Calculated properties

Calculations on the Sc_{Al}–Zr_{Al} center in AlN (charge -1, spin 1, about Cs symmetry, nucleus: Al with 4 N at 1.87 to 1.88 Å, 2.89 Å from the atom with the most spin, mean of 2 alike) with PBEsol on HSE06 geometries yield a quadrupole coupling eQVzz/h of ²⁷Al of -3.00 MHz and a net spin on the atom (in its Voronoi cell) of 0.057 electrons.